DFT results

LiNbO3-type MgTiO<sub>3</sub> was studied in rigid-ion Morse (force field), where its Voigt–Reuss–Hill shear modulus equals 103.8 GPa, its Hill-averaged Young's modulus equals 264.3 GPa, its second-order elastic constant C<sub>11</sub> equals 344.8 GPa, its second-order elastic constant C<sub>12</sub> equals 127.0 GPa, its second-order elastic constant C<sub>13</sub> equals 119.3 GPa and its second-order elastic constant C<sub>33</sub> equals 333.2 GPa. ordered Sr<sub>0.5</sub>Ba<sub>0.5</sub>O (R-3m) (at p = 4 GPa) was studied in PET-MAD-S 1.6 (machine-learned potential), where its Voigt–Reuss–Hill shear modulus equals 52.23 GPa, its Hill-averaged Young's modulus equals 132.9 GPa, its second-order elastic constant C<sub>11</sub> equals 162.8 GPa, its second-order elastic constant C<sub>12</sub> equals 59.90 GPa, its second-order elastic constant C<sub>13</sub> equals 68.26 GPa and its second-order elastic constant C<sub>33</sub> equals 156.3 GPa. Within PET-OMAD-S (machine-learned potential), ordered Hf<sub>0.4</sub>Zr<sub>0.2</sub>Ti<sub>0.4</sub>N (Imm2) is found to have a Voigt–Reuss–Hill shear modulus of 141.7 GPa, a Hill-averaged Young's modulus of 357.1 GPa, a Poisson's ratio (Hill) of 0.260, an isotropic aggregate V<sub>P</sub> of 6.765 km s⁻¹, a transverse sound velocity v<sub>t</sub> of the polycrystalline aggregate of 3.854 km s⁻¹ and a Debye temperature (elastic) of 579.0 K. ordered SnS<sub>1.25</sub>Se<sub>0.5</sub>Te<sub>0.25</sub> (Cm) was studied in PET-MAD-S 1.6 (machine-learned potential), where its Voigt–Reuss–Hill shear modulus equals 23.20 GPa, its Hill-averaged Young's modulus equals 58.93 GPa, its Poisson's ratio (Hill) equals 0.270, its isotropic aggregate V<sub>P</sub> equals 3.861 km s⁻¹, its transverse sound velocity v<sub>t</sub> of the polycrystalline aggregate equals 2.168 km s⁻¹ and its Debye temperature (elastic) equals 243.1 K. ordered Sc<sub>0.8</sub>Al<sub>0.2</sub>N (R-3m) was studied in MACE-MPA-0 (machine-learned potential), where its Voigt–Reuss–Hill shear modulus equals 150.7 GPa, its Hill-averaged Young's modulus equals 364.4 GPa, its second-order elastic constant C<sub>11</sub> equals 424.0 GPa, its second-order elastic constant C<sub>12</sub> equals 117.3 GPa, its second-order elastic constant C<sub>13</sub> equals 84.64 GPa and its second-order elastic constant C<sub>33</sub> equals 457.6 GPa. Within PET-OMat-S (machine-learned potential), ordered Ge<sub>0.5</sub>Si<sub>0.5</sub>O<sub>2</sub> (Cmmm) is found to have a Voigt–Reuss–Hill shear modulus of 141.1 GPa and a Hill-averaged Young's modulus of 351.6 GPa. LiAg7 (Fm-3m) (on the lattice of LiPt7) was studied in GFN1-xTB (tight binding), where its Voigt–Reuss–Hill shear modulus equals 52.83 GPa, its Hill-averaged Young's modulus equals 146.9 GPa, its second-order elastic constant C<sub>11</sub> equals 265.0 GPa, its second-order elastic constant C<sub>12</sub> equals 203.2 GPa, its second-order elastic constant C<sub>44</sub> equals 75.63 GPa and its Poisson's ratio (Hill) equals 0.391. Within DFT (PBEsol), zinc-blende AlP is found to have a Voigt–Reuss–Hill shear modulus of 45.75 GPa, a Hill-averaged Young's modulus of 116.8 GPa, a second-order elastic constant C<sub>11</sub> of 128.0 GPa, a second-order elastic constant C<sub>12</sub> of 66.38 GPa and a second-order elastic constant C<sub>44</sub> of 59.66 GPa. Within DFT (PBEsol), Na<sub>2</sub>GeO<sub>2</sub> (P2<sub>1</sub>2<sub>1</sub>2<sub>1</sub>) (at the lattice parameters of Na<sub>2</sub>SnO<sub>2</sub>) is found to have a Voigt–Reuss–Hill shear modulus of 18.88 GPa, a Hill-averaged Young's modulus of 39.71 GPa, a Poisson's ratio (Hill) of 0.052, an isotropic aggregate V<sub>P</sub> of 3.613 km s⁻¹ and a transverse sound velocity v<sub>t</sub> of the polycrystalline aggregate of 2.484 km s⁻¹. Within PET-OMat-S (machine-learned potential), Ca<sub>3</sub>SiTe (P-6m2) is found to have a Voigt–Reuss–Hill shear modulus of 13.77 GPa, a Hill-averaged Young's modulus of 36.47 GPa, a Poisson's ratio (Hill) of 0.324, an isotropic aggregate V<sub>P</sub> of 4.195 km s⁻¹, a transverse sound velocity v<sub>t</sub> of the polycrystalline aggregate of 2.141 km s⁻¹ and a Debye temperature (elastic) of 228.6 K. Within PET-OMAD-S (machine-learned potential), ordered Si<sub>0.375</sub>Ge<sub>0.625</sub> (P-43m) is found to have a Voigt–Reuss–Hill shear modulus of 44.56 GPa, a Hill-averaged Young's modulus of 110.8 GPa, a second-order elastic constant C<sub>11</sub> of 114.5 GPa, a second-order elastic constant C<sub>12</sub> of 50.40 GPa, a second-order elastic constant C<sub>44</sub> of 55.54 GPa and a Poisson's ratio (Hill) of 0.243. As<sub>2</sub>SeTe<sub>2</sub> (R3m) was studied in PBE+D3(BJ), where its Voigt–Reuss–Hill shear modulus equals 30.93 GPa, its Hill-averaged Young's modulus equals 77.33 GPa, its relative energy E<sub>rel</sub> (reference: C2/m structure) equals -44.00 meV/atom and its Poisson's ratio (Hill) equals 0.250. Within MACE-MPA-0 (machine-learned potential), ScGa<sub>5</sub>Al<sub>2</sub>O<sub>12</sub> (R3) is found to have a Voigt–Reuss–Hill shear modulus of 91.99 GPa, a Hill-averaged Young's modulus of 239.4 GPa, a second-order elastic constant C<sub>11</sub> of 355.0 GPa, a second-order elastic constant C<sub>12</sub> of 161.4 GPa, a second-order elastic constant C<sub>13</sub> of 117.1 GPa and a second-order elastic constant C<sub>33</sub> of 317.3 GPa. Within PET-OMat-S (machine-learned potential), CdSnSTe (R3m) is found to have a Voigt–Reuss–Hill shear modulus of 8.46 GPa, a Hill-averaged Young's modulus of 22.63 GPa, a second-order elastic constant C<sub>11</sub> of 51.44 GPa, a second-order elastic constant C<sub>12</sub> of 39.55 GPa, a second-order elastic constant C<sub>13</sub> of 7.56 GPa and a second-order elastic constant C<sub>33</sub> of 25.82 GPa. Within MACE-MPA-0 (machine-learned potential), CuZnO<sub>2</sub> (P3m1) is found to have a Voigt–Reuss–Hill shear modulus of 23.14 GPa, a Hill-averaged Young's modulus of 65.43 GPa, a second-order elastic constant C<sub>11</sub> of 164.2 GPa, a second-order elastic constant C<sub>12</sub> of 123.4 GPa, a second-order elastic constant C<sub>13</sub> of 96.88 GPa and a second-order elastic constant C<sub>33</sub> of 173.1 GPa. Within DFT (PBE), ordered Sn<sub>0.2</sub>Ge<sub>0.4</sub>Si<sub>0.4</sub> (R3m) (remark: doubtful) is found to have a Voigt–Reuss–Hill shear modulus of 39.60 GPa, a Hill-averaged Young's modulus of 97.58 GPa, a second-order elastic constant C<sub>11</sub> of 113.2 GPa, a second-order elastic constant C<sub>12</sub> of 35.67 GPa, a second-order elastic constant C<sub>13</sub> of 29.40 GPa and a second-order elastic constant C<sub>33</sub> of 131.3 GPa.